First-principles data

r²SCAN+rVV10 gives Ni$_{\mathrm{In}}$ in InSb-I a distance from the Ni atom to its nearest neighbour, Sb (charge 0) of 2.47 Å, a displacement of the Ni atom from the lattice site (charge 0) of 0.03 Å, a distance from the Ni atom to its nearest neighbour, Sb (charge -1) of 2.49 Å and a displacement of the Ni atom from the lattice site (charge -1) of 0.02 Å.